Computed values

HSE06 hybrid DFT run on LaAuGe (P-6m2) finished: density of states within about 0.4 eV of the Fermi level = 0.452 states/eV per atom
HSE06 hybrid DFT run on ordered W0.25Mo0.75Se1.25Te0.75 (Pm, monoclinic), neutral V_Mo (site 2 of 3), 24-atom supercell, referenced to the pure elements (remark: doubtful: it includes the strain energy of another functional's geometry) finished: formation energy = 4.42 eV